Crystal & System & Method & Result \\
\hline
the second transition state in the aqueous cleavage of the Si-O bond of Si(OH)3-OAs(OH)2 (a cluster model of arsenic-doped oxide) by HF with H3O⁺ & 3 further explicit waters, etchant at 1 mol/L, its parts already together, associative path; at this point: 2 H transfers & B3LYP-D4/C-PCM & Si-O bond distance (bond to the leaving group) 1.688 Å; imaginary frequency magnitude 743 cm⁻¹ \\
first intermediate of Si–O bond scission in Si(OSiH3)(OH)2-OSiH3 (SiO2 cluster model) by aqueous HF2⁻ & 3 further explicit waters, etchant at 1 mol/L, associative path; at this point: adduct & B3LYP-D4/C-PCM & Si-O bond distance (bond to the leaving group) 1.739 Å; Si–F bond distance (new bond) 1.794 Å; ∠(new bond, bond to LG) 179 degrees \\
the first intermediate in the aqueous cleavage of the Si-O bond of Si(NHSiH3)2(OH)-OSiH3 (a cluster model of silicon oxynitride) by water (helped by H3PO4) & 3 further explicit waters, etchant at 1 mol/L, associative path; at this point: adduct & B3LYP-D4/C-PCM & Si-O bond distance (bond to the leaving group) 1.648 Å \\
aqueous species SiF3–OSi(OH)2F & starting species, no attack yet on the dash-marked bond & B3LYP-D4/C-PCM & Si-O bond distance (bond to the leaving group) 1.580 Å \\
third transition state in the aqueous cleavage of the Si-O bond of Si(OH)F2-OSi(OH)3 (a cluster model of SiO2) by HF with H3O⁺ & 3 further explicit waters, etchant at 1 mol/L, its parts already together, associative path; at this point: Si-O breaks & B3LYP-D4/C-PCM & Si-O bond distance (bond to the leaving group) 2.181 Å; imaginary frequency magnitude 116 cm⁻¹ \\
intermediate in the aqueous cleavage of the Si-O bond of Si(CH2Cl)(OH)2-OSiH3 (a cluster model of a low-k film or a silane's monolayer) by OH⁻ & 3 further explicit waters, etchant at 1 mol/L, associative path; at this point: adduct & B3LYP-D4/C-PCM & Si-O bond distance (bond to the leaving group) 1.801 Å \\
prereaction complex for Si(CH3)3(OCH3)(g) + HOSiH2OSiH2OH(g) → Si(CH3)3(OSiH2OSiH2OH)(g) + CH3OH(g) & singlet; path: proton relay through the neighboring OH; second reactant: a molecular model of a pair of neighbouring silanols; surface modeled: silica & ωB97X-D3(BJ) & Si-O bond length (bond that breaks during the reaction) 1.69 Å; MBO of the Si–O bond that breaks in the reaction 0.90; H-O bond length (bond that breaks during the reaction) 0.97 Å; r(Si–O) for the bond made in the reaction 3.56 Å; Mayer bond order (MBO) of the Si–O bond created during the reaction 0.04; r(H–O) for the shorter of the bonds formed in the reaction 1.84 Å \\
third transition state in the aqueous cleavage of the Si-O bond of Si(OH)3-OH by NH3 & 3 further explicit waters, etchant at 1 mol/L, associative path; at this point: Si-O breaks and H transfer & B3LYP-D4/C-PCM & Si-O bond distance (bond to the leaving group) 1.985 Å; imaginary frequency magnitude 804 cm⁻¹ \\
second transition state of F⁻ attack on the SiO2 model cluster Si(OSiH3)2F-OSiH3 in aqueous solution (Si–O cleavage pathway) & 3 further explicit waters, etchant at 1 mol/L, associative path; at this point: Si-O forms & B3LYP-D4/C-PCM & Si-O bond distance (bond to the leaving group) 1.673 Å; imaginary frequency magnitude 45 cm⁻¹; silicon–oxygen separation along the forming bond 2.770 Å; angle θ between the incipient bond and the bond to the leaving group (LG) 176 degrees \\
TS2 for cleavage of the Si–O bond of the SiO2 model cluster Si(OSiH3)3-OH by NH3 in water & 3 further explicit waters, etchant at 1 mol/L, associative path; at this point: Si-O forms & B3LYP-D4/C-PCM & Si-O bond distance (bond to the leaving group) 1.718 Å; imaginary frequency magnitude 72 cm⁻¹; silicon–oxygen separation along the forming bond 2.460 Å; angle θ between the incipient bond and the bond to the leaving group (LG) 80 degrees \\
the reactant complex of the gas-phase reaction CH3CH2OH + SiF(OSiH3)3 → HF + Si(OSiH3)3(OCH2CH3) & singlet; second reactant: a molecular model of a fluoride; surface modeled: silica & ωB97X-D3(BJ) & r(Si–O) for the bond made in the reaction 3.02 Å; Mayer bond order (MBO) of the Si–O bond created during the reaction 0.02 \\
the third intermediate in the aqueous cleavage of the Si-O bond of SiF3-OSiH3 (a cluster model of SiO2) by water (helped by H2SO4) & 3 further explicit waters, etchant at 1 mol/L, its parts already together, associative path; at this point: adduct & B3LYP-D4/C-PCM & Si-O bond distance (bond to the leaving group) 1.879 Å \\
fourth transition state in the aqueous cleavage of the Si-O bond of Si(OSiH3)2(OH)-OSiH3 (a cluster model of SiO2) by water (helped by F⁻) & 3 further explicit waters, etchant at 1 mol/L, associative path; at this point: Si-O breaks & B3LYP-D4/C-PCM & Si-O bond distance (bond to the leaving group) 2.210 Å; imaginary frequency magnitude 90 cm⁻¹ \\
the first transition state in the aqueous cleavage of the Si-O bond of Si(OSiH3)F2-OSiH3 (a cluster model of SiO2) by HF & 2 further explicit waters, etchant at 1 mol/L, associative path; at this point: Si-F forms and H transfer & B3LYP-D4/C-PCM & Si-O bond distance (bond to the leaving group) 1.612 Å; imaginary frequency magnitude 216 cm⁻¹; silicon–fluorine separation along the forming bond 2.231 Å; angle θ between the incipient bond and the bond to the leaving group (LG) 81 degrees \\
first transition state in the aqueous cleavage of the Si-O bond of Si(OH)3-OSiH3 (a cluster model of SiO2) by acid hydrolysis with H3O⁺ & 1 further explicit water, etchant at 1 mol/L, associative path; at this point: Si-O forms and H transfer & B3LYP-D4/C-PCM & Si-O bond distance (bond to the leaving group) 1.757 Å; imaginary frequency magnitude 416 cm⁻¹; silicon–oxygen separation along the forming bond 2.113 Å; angle θ between the incipient bond and the bond to the leaving group (LG) 178 degrees \\
first transition state for cleavage of the Si–O bond in the SiO2 cluster model Si(OSiH3)F2-OSiH3 by OH⁻ in aqueous solution & 3 further explicit waters, etchant at 1 mol/L, associative path; at this point: Si-O forms and H transfer & B3LYP-D4/C-PCM & Si-O bond distance (bond to the leaving group) 1.601 Å; imaginary frequency magnitude 796 cm⁻¹; silicon–oxygen separation along the forming bond 2.683 Å; angle θ between the incipient bond and the bond to the leaving group (LG) 79 degrees \\
the second transition state in the aqueous cleavage of the Si-O bond of Si(OH)F2-OSiH3 (a cluster model of SiO2) by F⁻ & no further explicit waters, etchant at 1 mol/L, associative path; at this point: Si-O breaks and H transfer & B3LYP-D4/C-PCM & Si-O bond distance (bond to the leaving group) 2.558 Å; imaginary frequency magnitude 204 cm⁻¹ \\
third intermediate in the aqueous cleavage of the Si-O bond of Si(OH)3-OSiH3 (a cluster model of SiO2) by water (helped by HF) & 3 further explicit waters, etchant at 1 mol/L, associative path; at this point: adduct & B3LYP-D4/C-PCM & Si-O bond distance (bond to the leaving group) 1.994 Å \\
first transition state in the aqueous cleavage of the Si-O bond of Si(OH)3-OAs(OH)2 (a cluster model of arsenic-doped oxide) by acid hydrolysis with H3O⁺ & 3 further explicit waters, etchant at 1 mol/L, associative path; at this point: Si-O forms and H transfer & B3LYP-D4/C-PCM & Si-O bond distance (bond to the leaving group) 1.763 Å; imaginary frequency magnitude 108 cm⁻¹; silicon–oxygen separation along the forming bond 2.220 Å; angle θ between the incipient bond and the bond to the leaving group (LG) 177 degrees \\
transition state in the aqueous cleavage of the Si-O bond of Si(CH3)3-OSi(OH)3 (a cluster model of a silylated oxide or low-k film) by water (helped by NH4⁺) & 3 further explicit waters, etchant at 1 mol/L, direct path with no adduct; at this point: Si-O forms, Si-O breaks and 2 H transfers & B3LYP-D4/C-PCM & Si-O bond distance (bond to the leaving group) 2.396 Å; imaginary frequency magnitude 100 cm⁻¹; silicon–oxygen separation along the forming bond 1.896 Å; angle θ between the incipient bond and the bond to the leaving group (LG) 174 degrees \\
the third intermediate in the aqueous cleavage of the Si-O bond of Si(OSiH3)2(OH)-OSiH3 (a cluster model of SiO2) by H3PO4 with H3O⁺ & 3 further explicit waters, etchant at 1 mol/L, its parts already together, associative path; at this point: adduct & B3LYP-D4/C-PCM & Si-O bond distance (bond to the leaving group) 1.999 Å \\
first transition state of Si-O bond breaking in the aqueous etching of SiO2 by H2SO4 (modeled with the Si(OSiH3)F2-OSiH3 cluster) & 3 further explicit waters, etchant at 1 mol/L, its parts already together, associative path; at this point: Si-O forms & B3LYP-D4/C-PCM & Si-O bond distance (bond to the leaving group) 1.629 Å; imaginary frequency magnitude 133 cm⁻¹; silicon–oxygen separation along the forming bond 2.261 Å; angle θ between the incipient bond and the bond to the leaving group (LG) 84 degrees \\
third transition state in the aqueous cleavage of the Si-O bond of SiF3-OSiF3 (a cluster model of SiO2) by F⁻ & 3 further explicit waters, etchant at 1 mol/L, associative path; at this point: Si-O breaks and 3 H transfers & B3LYP-D4/C-PCM & Si-O bond distance (bond to the leaving group) 2.036 Å; imaginary frequency magnitude 224 cm⁻¹ \\
the second transition state in the aqueous cleavage of the Si-O bond of Si(OSi(OH)3)2F-OSi(OH)3 (a cluster model of SiO2) by F⁻ & 3 further explicit waters, etchant at 1 mol/L, associative path; at this point: Si-O breaks & B3LYP-D4/C-PCM & Si-O bond distance (bond to the leaving group) 2.338 Å; imaginary frequency magnitude 162 cm⁻¹ \\